First-principles data

1. 4H-SiC, pair made of F at an interstitial site and Si-site vanadium, 4H phase, S = 1/2 center at the Si h site, net charge -1 e, local symmetry close to Cs: DD-PBE0 on HSE06 geometries (remark: a mean over unlike nuclei or directions) net spin on all the C atoms -0.07 electrons, net spin on all the F atoms 0.01 electrons, net spin on all the Si atoms 0.07 electrons, net spin on all the V atoms 0.99 electrons